DFT results

| Compound | Space group | Case | Functional | Remark | Fermi contact hyperfine parameter a of ¹¹⁵In [MHz] | Anisotropic ¹¹⁵In hyperfine interaction constant b (A∥ = a + 2b) [MHz] |
|---|---|---|---|---|---|---|
| bixbyite diindium trioxide | Ia-3 | interstitial O (O_i), charge +1, spin 1/2, about C1 symmetry, nucleus: In with 6 O at 2.16 to 2.23 Å, 4.69 Å from the atom with the most spin | HSE06 hybrid DFT | the isotropic part lacks core polarization | -4.88 | 0.37 |
| indium gallium zinc oxide | P2/m | N-Zn pair (N_O–Zn_Ga), Ga and Zn ordered in rows, charge +3, spin 1/2, on the O site with 1 Ga and 3 In at a mean 2.15 Å, about C1 symmetry, nucleus: In with 5 O at 2.05 to 2.27 Å and 1 N at 2.28 Å, 2.28 Å from the atom with the most spin | PBEsol on HSE06 geometries | the isotropic part lacks core polarization | 119 | 10.0 |